{"formula": "gallium zinc oxide (amorphous, 2 Ga per 1 Zn)", "case": "O atom (neighbours Ga at 1.86 Å (which has 4 O), Ga at 1.89 Å (3 O), Ga at 1.97 Å (4 O); 2.46 Å from the defect) at an O vacancy (charge +1; the missing O was bonded to 2 Ga and 2 Zn; nearest metals Ga at 1.8 Å, Ga at 2.0 Å, Zn at 2.5 Å, Zn at 2.5 Å and Zn at 2.8 Å)", "xc": "LAK on r2SCAN geometries", "remark": "not checked against measurements; a learned potential made the glass; this form is never the stable one in HSE06", "isotropic ¹⁷O hyperfine coupling [MHz]": -170, "principal ¹⁷O hyperfine value (smallest in size) [MHz]": -159, "principal ¹⁷O hyperfine value (middle in size) [MHz]": -160, "principal ¹⁷O hyperfine value (largest in size) [MHz]": -191}
{"formula": "InGaZnO4 (amorphous, quench rate = 3 K/ps)", "case": "O atom (neighbours Zn at 1.99 Å (which has 5 O), Zn at 2.03 Å (5 O), Zn at 2.06 Å (4 O), In at 2.19 Å (4 O); 3.07 Å from the defect) at an O vacancy holding one H (charge 0; as H on metal; the missing O was bonded to 1 In, 1 Ga and 1 Zn; nearest metals Ga at 2.0 Å, In at 2.0 Å, Zn at 2.1 Å, Zn at 2.8 Å and Ga at 3.0 Å)", "xc": "r²SCAN", "remark": "not checked against measurements; a learned potential made the glass; it may ionize in a larger cell; this form is never the stable one in HSE06", "isotropic ¹⁷O hyperfine coupling [MHz]": -68.3, "principal ¹⁷O hyperfine value (smallest in size) [MHz]": -58.3, "principal ¹⁷O hyperfine value (middle in size) [MHz]": -59.2, "principal ¹⁷O hyperfine value (largest in size) [MHz]": -87.5}
{"formula": "gallium zinc oxide (amorphous, 1 Ga per 5 Zn)", "case": "O atom (neighbours Zn at 1.95 Å (which has 4 O), Zn at 2.00 Å (4 O), Zn at 2.02 Å (4 O), Zn at 2.11 Å (3 O); 2.23 Å from the defect) at an O vacancy (charge +1; the missing O was bonded to 4 Zn; nearest metals Zn at 1.8 Å, Zn at 2.1 Å, Zn at 2.3 Å, Zn at 2.5 Å and Zn at 3.4 Å)", "xc": "r²SCAN", "remark": "not checked against measurements; a learned potential made the glass; this form is never the stable one in HSE06", "isotropic ¹⁷O hyperfine coupling [MHz]": -65.6, "principal ¹⁷O hyperfine value (smallest in size) [MHz]": -58.2, "principal ¹⁷O hyperfine value (middle in size) [MHz]": -58.4, "principal ¹⁷O hyperfine value (largest in size) [MHz]": -80.1}
{"formula": "indium gallium oxide (amorphous, 1 In per 2 Ga)", "case": "O atom (neighbours Ga at 1.87 Å (which has 5 O), Ga at 1.95 Å (5 O), In at 2.11 Å (3 O); 3.83 Å from the defect) at an O vacancy holding one H (charge 0; as H on metal; the missing O was bonded to 1 In and 3 Ga; nearest metals Ga at 2.1 Å, In at 2.1 Å, Ga at 2.3 Å, Ga at 2.4 Å and Ga at 3.3 Å)", "xc": "HSE06 on r2SCAN geometries", "remark": "not checked against measurements; a learned potential made the glass; this form is never the stable one in HSE06", "isotropic ¹⁷O hyperfine coupling [MHz]": -41.6, "principal ¹⁷O hyperfine value (smallest in size) [MHz]": -31.1, "principal ¹⁷O hyperfine value (middle in size) [MHz]": -31.4, "principal ¹⁷O hyperfine value (largest in size) [MHz]": -62.3}
{"formula": "amorphous oxide with a metal composition of In:Ga:Zn = 1:2:1", "case": "O atom (neighbours Ga at 1.82 Å (which has 4 O), In at 2.11 Å (5 O), In at 2.14 Å (4 O); 3.98 Å from the defect) at an O vacancy holding one H (charge 0; as H on metal; the missing O was bonded to 1 In, 1 Ga and 1 Zn; nearest metals Ga at 1.8 Å, In at 2.1 Å, Zn at 2.5 Å, Ga at 2.9 Å and Zn at 3.1 Å)", "xc": "r²SCAN", "remark": "not checked against measurements; a learned potential made the glass; it may ionize in a larger cell; this form is never the stable one in HSE06", "isotropic ¹⁷O hyperfine coupling [MHz]": -104, "principal ¹⁷O hyperfine value (smallest in size) [MHz]": -96.0, "principal ¹⁷O hyperfine value (middle in size) [MHz]": -96.0, "principal ¹⁷O hyperfine value (largest in size) [MHz]": -121}
{"formula": "amorphous oxide with a metal composition of In:Ga:Zn = 1:3:2", "case": "O atom (neighbours Ga at 1.83 Å (which has 4 O), Zn at 1.93 Å (4 O), Zn at 1.96 Å (4 O); 2.37 Å from the defect) at interstitial H (charge 0; as H on metal; nearest metals Zn at 1.8 Å, Ga at 1.9 Å, Ga at 2.8 Å, Ga at 2.8 Å and Zn at 3.1 Å)", "xc": "HSE06 on r2SCAN geometries", "remark": "a learned potential made the glass; this form is never the stable one in HSE06", "isotropic ¹⁷O hyperfine coupling [MHz]": -22.0, "principal ¹⁷O hyperfine value (smallest in size) [MHz]": 17.0, "principal ¹⁷O hyperfine value (middle in size) [MHz]": 17.0, "principal ¹⁷O hyperfine value (largest in size) [MHz]": -98.0}
{"formula": "amorphous oxide with a metal composition of In:Ga:Zn = 2:1:3", "case": "O atom (neighbours Zn at 2.02 Å (which has 4 O), In at 2.21 Å (5 O), In at 2.21 Å (4 O), In at 2.23 Å (6 O); 3.27 Å from the defect) at an O vacancy (charge +1; the missing O was bonded to 2 In and 2 Zn; nearest metals Zn at 2.0 Å, In at 2.0 Å, In at 2.4 Å, Zn at 2.8 Å and In at 3.4 Å)", "xc": "LAK on r2SCAN geometries", "remark": "not checked against measurements; a learned potential made the glass; it may ionize in a larger cell; this form is never the stable one in HSE06", "isotropic ¹⁷O hyperfine coupling [MHz]": -102, "principal ¹⁷O hyperfine value (smallest in size) [MHz]": -91.0, "principal ¹⁷O hyperfine value (middle in size) [MHz]": -92.0, "principal ¹⁷O hyperfine value (largest in size) [MHz]": -122}
{"formula": "amorphous oxide with a metal composition of In:Ga:Zn = 2:1:1", "case": "O atom (neighbours Ga at 1.84 Å (which has 4 O), In at 2.11 Å (4 O), In at 2.18 Å (5 O); 3.23 Å from the defect) at an O vacancy (charge +1; the missing O was bonded to 4 In; nearest metals In at 1.9 Å, In at 2.3 Å, In at 2.5 Å, In at 2.7 Å and In at 3.6 Å)", "xc": "r²SCAN", "remark": "not checked against measurements; a learned potential made the glass; this form is never the stable one in HSE06", "isotropic ¹⁷O hyperfine coupling [MHz]": -47.7, "principal ¹⁷O hyperfine value (smallest in size) [MHz]": -38.7, "principal ¹⁷O hyperfine value (middle in size) [MHz]": -38.9, "principal ¹⁷O hyperfine value (largest in size) [MHz]": -65.5}
{"formula": "amorphous oxide with a metal composition of In:Ga:Zn = 1:1:4", "case": "O atom (neighbours Ga at 1.90 Å (which has 3 O), In at 2.10 Å (4 O), In at 2.20 Å (6 O), Zn at 2.24 Å (4 O); 2.75 Å from the defect) at an O vacancy (charge +1; the missing O was bonded to 1 In, 1 Ga and 1 Zn; nearest metals Ga at 1.7 Å, In at 2.1 Å, Zn at 2.4 Å, In at 3.5 Å and In at 3.5 Å)", "xc": "HSE06 on r2SCAN geometries", "remark": "not checked against measurements; a learned potential made the glass; it may ionize in a larger cell; this form is never the stable one in HSE06", "isotropic ¹⁷O hyperfine coupling [MHz]": -55.1, "principal ¹⁷O hyperfine value (smallest in size) [MHz]": -47.3, "principal ¹⁷O hyperfine value (middle in size) [MHz]": -47.7, "principal ¹⁷O hyperfine value (largest in size) [MHz]": -70.2}
{"formula": "amorphous oxide with a metal composition of In:Ga:Zn = 5:1:6", "case": "O atom (neighbours Zn at 2.11 Å (which has 4 O), In at 2.14 Å (5 O), In at 2.15 Å (4 O), In at 2.17 Å (6 O); 2.61 Å from the defect) at an O vacancy (charge +1; the missing O was bonded to 1 In and 3 Zn; nearest metals Zn at 1.8 Å, In at 2.0 Å, Zn at 2.5 Å, Zn at 2.8 Å and Zn at 3.7 Å)", "xc": "HSE06 on r2SCAN geometries", "remark": "not checked against measurements; a learned potential made the glass; it may ionize in a larger cell; this form is never the stable one in HSE06", "isotropic ¹⁷O hyperfine coupling [MHz]": -74.4, "principal ¹⁷O hyperfine value (smallest in size) [MHz]": -61.9, "principal ¹⁷O hyperfine value (middle in size) [MHz]": -62.1, "principal ¹⁷O hyperfine value (largest in size) [MHz]": -99.3}
{"formula": "amorphous oxide with a metal composition of In:Ga:Zn = 1:1:2", "case": "O atom (neighbours Zn at 1.94 Å (which has 3 O), Ga at 1.97 Å (4 O), Zn at 2.00 Å (4 O), Zn at 2.06 Å (4 O); 2.47 Å from the defect) at an O vacancy (charge +1; the missing O was bonded to 2 In and 2 Zn; nearest metals Zn at 1.8 Å, In at 2.2 Å, In at 2.5 Å, Zn at 2.6 Å and Ga at 3.3 Å)", "xc": "r²SCAN", "remark": "not checked against measurements; a learned potential made the glass; this form is never the stable one in HSE06", "isotropic ¹⁷O hyperfine coupling [MHz]": -52.1, "principal ¹⁷O hyperfine value (smallest in size) [MHz]": -45.8, "principal ¹⁷O hyperfine value (middle in size) [MHz]": -46.0, "principal ¹⁷O hyperfine value (largest in size) [MHz]": -64.6}
{"formula": "amorphous Ga-Zn oxide (Ga:Zn = 1:1)", "case": "O atom (neighbours Ga at 1.82 Å (which has 4 O), Ga at 1.84 Å (3 O), Zn at 2.03 Å (4 O); 2.61 Å from the defect) at an O vacancy (charge +1; the missing O was bonded to 2 Ga and 1 Zn; nearest metals Zn at 1.5 Å, Ga at 1.8 Å, Ga at 3.0 Å, Ga at 3.1 Å and Ga at 3.3 Å)", "xc": "HSE06 on r2SCAN geometries", "remark": "not checked against measurements; a learned potential made the glass; this form is never the stable one in HSE06", "isotropic ¹⁷O hyperfine coupling [MHz]": -48.9, "principal ¹⁷O hyperfine value (smallest in size) [MHz]": -35.1, "principal ¹⁷O hyperfine value (middle in size) [MHz]": -35.7, "principal ¹⁷O hyperfine value (largest in size) [MHz]": -75.8}
{"formula": "amorphous oxide with a metal composition of In:Ga:Zn = 4:1:1", "case": "O atom (neighbours Ga at 1.85 Å (which has 4 O), Zn at 2.00 Å (5 O), In at 2.24 Å (5 O); 2.35 Å from the defect) at an O vacancy holding one H (charge 0; as H on metal; the missing O was bonded to 3 In and 1 Ga; nearest metals In at 1.8 Å, In at 1.9 Å, In at 2.5 Å, In at 3.3 Å and In at 3.4 Å)", "xc": "r²SCAN", "remark": "not checked against measurements; a learned potential made the glass; it may ionize in a larger cell; this form is never the stable one in HSE06", "isotropic ¹⁷O hyperfine coupling [MHz]": -59.2, "principal ¹⁷O hyperfine value (smallest in size) [MHz]": -47.5, "principal ¹⁷O hyperfine value (middle in size) [MHz]": -47.7, "principal ¹⁷O hyperfine value (largest in size) [MHz]": -82.4}
{"formula": "amorphous oxide with a metal composition of In:Ga:Zn = 2:3:1", "case": "O atom (neighbours Ga at 1.96 Å (which has 4 O), Ga at 2.00 Å (5 O), Zn at 2.01 Å (4 O), In at 2.31 Å (6 O); 2.58 Å from the defect) at interstitial H (charge 0; as H on metal; nearest metals Zn at 1.9 Å, Zn at 1.9 Å, In at 2.8 Å, In at 3.0 Å and Ga at 3.2 Å)", "xc": "HSE06 on r2SCAN geometries", "remark": "a learned potential made the glass; this form is never the stable one in HSE06", "isotropic ¹⁷O hyperfine coupling [MHz]": -26.7, "principal ¹⁷O hyperfine value (smallest in size) [MHz]": -12.4, "principal ¹⁷O hyperfine value (middle in size) [MHz]": -12.8, "principal ¹⁷O hyperfine value (largest in size) [MHz]": -54.8}
{"formula": "amorphous oxide with a metal composition of In:Ga:Zn = 3:1:1", "case": "O atom (neighbours Ga at 1.88 Å (which has 5 O), Zn at 1.98 Å (4 O), In at 2.22 Å (4 O), In at 2.49 Å (6 O); 3.49 Å from the defect) at an O vacancy (charge +1; the missing O was bonded to 4 In; nearest metals In at 2.2 Å, In at 2.2 Å, In at 2.3 Å, In at 2.3 Å and Ga at 3.8 Å)", "xc": "r²SCAN", "remark": "not checked against measurements; a learned potential made the glass; it may ionize in a larger cell; this form is never the stable one in HSE06", "isotropic ¹⁷O hyperfine coupling [MHz]": -32.5, "principal ¹⁷O hyperfine value (smallest in size) [MHz]": -24.8, "principal ¹⁷O hyperfine value (middle in size) [MHz]": -24.8, "principal ¹⁷O hyperfine value (largest in size) [MHz]": -47.8}
{"formula": "indium gallium oxide (amorphous, 1 In per 5 Ga)", "case": "O atom (neighbours Ga at 1.86 Å (which has 4 O), Ga at 1.89 Å (5 O), In at 2.15 Å (4 O); 5.02 Å from the defect) at an O vacancy holding one H (charge 0; as H on metal; the missing O was bonded to 3 Ga; nearest metals Ga at 1.7 Å, Ga at 1.9 Å, Ga at 2.2 Å, In at 3.1 Å and Ga at 3.4 Å)", "xc": "LAK on r2SCAN geometries", "remark": "not checked against measurements; a learned potential made the glass; this form is never the stable one in HSE06", "isotropic ¹⁷O hyperfine coupling [MHz]": -93.0, "principal ¹⁷O hyperfine value (smallest in size) [MHz]": -81.0, "principal ¹⁷O hyperfine value (middle in size) [MHz]": -81.0, "principal ¹⁷O hyperfine value (largest in size) [MHz]": -118}